Task: estimate the PBEsol at r²SCAN's lattice result for N replacing O paired with Si replacing Ga in IGZO (P2/m, #10) (row-ordered Ga/Zn, charge state 0, C1 symmetry).
Answer: mean Si–O distance (defect Si to 3 O neighbours) 1.689 Å and d(N–Si) at the defect 1.714 Å